First-principles data

HSE06 run on NbW4Mo (No. 156), neutral tungsten monovacancy (next to 3 Mo, 2 Nb and 3 W), 36-atom supercell finished: density of states within about 0.4 eV of the Fermi level = 0.393 states/eV per atom
r2SCAN+SOC run on Y6Pd3In22Sn2 (No. 1), pair in the close arrangement finished: density of states within about 0.4 eV of the Fermi level = 0.367 states/eV per atom
PBEsol run on Co2FeSi (Fm-3m), Ni substituting for Co, 1 in 16 finished: density of states within about 0.4 eV of the Fermi level = 1.050 states/eV per atom, spin polarisation near the Fermi level = -62.96 %, net spin moment of the cell = 41.05 μB, largest spin moment on one atom = 2.756 μB
HSE06 run on Zr7TaAu2C4As2 (Cm), close pair finished: density of states within about 0.4 eV of the Fermi level = 0.412 states/eV per atom
r2SCAN+SOC run on Ti5Se4 (No. 87), tellurium at the selenium position, 1 in every 12 substituted finished: density of states within about 0.4 eV of the Fermi level = 0.752 states/eV per atom
r2SCAN run on In3Se2 (No. 12) finished: density of states within about 0.4 eV of the Fermi level = 0.282 states/eV per atom
LDA run on AuCuAgIn4 (No. 1) finished: density of states within about 0.4 eV of the Fermi level = 0.382 states/eV per atom
v2-sregTM run on Au10Zn2Bi (No. 2) finished: density of states within about 0.4 eV of the Fermi level = 0.338 states/eV per atom